Calculated properties

Compound, Symmetry, Case, Method, Remark, Result
BiS6Sb3, -, "isolated sheet, biaxial in-plane strain ε = -0.8%", PW91, -, electron affinity 4.96 eV
AlNO4, I-4, -, SevenNet-l3i5+D3(BJ) (machine-learned potential), -, bulk modulus 50 GPa
nitratine (NaNO3), R-3c, at 8 GPa, DFT-PBEsol, doubtful, mean electron effective mass 2.74 electron masses
NiPtRu2Si4, Pm, -, DFT-PBEsol, doubtful: it includes the strain energy of another functional's geometry, formation energy -0.69 eV per atom